Computed values

[MACE-MPA-0 (machine-learned potential)] TiCu₄Al [Cmmm]: ΔHf = -0.2 eV per atom
[hybrid DFT (HSE06)] RbZnP [P6̄m2] (remark: doubtful: it includes the strain energy of another functional's geometry): ΔHf = -0.5 eV per atom
[DFT (PBEsol)] Ir₃RhCu [Cm]: bulk modulus B = 321 GPa
[PET-OMAD-S (machine-learned potential)] AgAlSiTe₄ [I4̄]: atomic volume = 30 A^3/atom